{"compound": "Cd4Hg2S4TeSe", "space_group": "P1", "method": "Stillinger-Weber (force field)", "transverse speed of sound in a polycrystal [km/s]": 2.195, "elastic Debye temperature [K]": 243.5}
{"compound": "FrCsRb2Pt2H4", "space_group": "Amm2", "method": "PET-MAD-S 1.6 (machine-learned potential)", "transverse speed of sound in a polycrystal [km/s]": 0.998, "elastic Debye temperature [K]": 113.4}
{"compound": "AlTiZnGa", "space_group": "Pmmm", "method": "HSE", "transverse speed of sound in a polycrystal [km/s]": 3.771, "elastic Debye temperature [K]": 502.8}
{"compound": "MgCdZnTe3", "space_group": "P1", "method": "GGA-PBEsol", "transverse speed of sound in a polycrystal [km/s]": 1.746, "elastic Debye temperature [K]": 184.3}
{"compound": "CoGe4", "space_group": "Ccce", "method": "HSE", "transverse speed of sound in a polycrystal [km/s]": 3.227, "elastic Debye temperature [K]": 419.6}
{"compound": "PdPt3Ag4", "space_group": "C222", "method": "PET-MAD-S 1.6 (machine-learned potential)", "transverse speed of sound in a polycrystal [km/s]": 1.650, "elastic Debye temperature [K]": 219.2}
{"compound": "AgCuTlInSe4", "space_group": "I-4", "method": "PET-OMat-S (machine-learned potential)", "transverse speed of sound in a polycrystal [km/s]": 1.647, "elastic Debye temperature [K]": 181.9}
{"compound": "CdAl2SeTe3", "space_group": "P1", "method": "SG4", "transverse speed of sound in a polycrystal [km/s]": 1.840, "elastic Debye temperature [K]": 196.4}